When S at the O position neighboring Cu in an interstitial position in monoclinic HfO2 (charge +2, spin 1/2, on the O site with 3 Hf at a mean 2.08 Å, about C1 symmetry, nucleus: Hf with 7 O at 2.06 to 2.21 Å and 1 Cu at 2.61 Å, 2.61 Å from the atom with the most spin) is calculated with DD-PBE0 on HSE06 geometries, the local spin population from Voronoi analysis is -0.005 electrons.
When Ga on Si's site next to interstitial Mn in diamond cubic Si (Fd-3m) (charge +1, spin 5/2, about C3v symmetry, nucleus: Si with 4 Si at 2.36 to 2.42 Å and 1 Mn at 2.82 Å, 2.82 Å from the atom with the most spin, mean of 3 alike) is calculated with DD-PBE0 on HSE06 geometries, the local spin population from Voronoi analysis is 0.040 electrons.
We ran HSE on Ge at the Si position neighboring Ge at the Si position in β-Si3N4 (P6_3/m) (charge -1, spin 1/2, about C1 symmetry, nucleus: Si with 4 N at 1.66 to 1.74 Å, 3.07 Å from the atom with the most spin) (remark: this charge is never the stable one) and found that its local spin population from Voronoi analysis is 0.030 electrons, its integrated s spin density inside the atomic PAW sphere is 0.004 electrons, its net p-electron spin within the atom's projector augmented-wave sphere is 0.010 electrons and its d-orbital spin population in the atom's PAW sphere is 0.008 electrons.
When Cu at the Si position in zinc-blende SiC (3C polytype, charge -2, spin 1/2, about C1 symmetry, nucleus: Si with 4 C at 1.83 to 1.91 Å, 3.05 Å from the atom with the most spin) is calculated with PBEsol on HSE06 geometries, the local spin population from Voronoi analysis is 0.010 electrons.